gallium mononitride (#186), ordered alloy with B substituting for 1 of 8 Ga atoms, wurtzite, charge-neutral Ga7BN8 supercell, space group P3m1, uniaxial tension along [0001], other stress components relaxed by DFT (PBEsol) -> σ_true (tension, ε = 9.4%) 28.1 GPa, σ_true (tension, ε = 9.7%) 27.2 GPa, σ_true (tension, ε = 10%) 22.6 GPa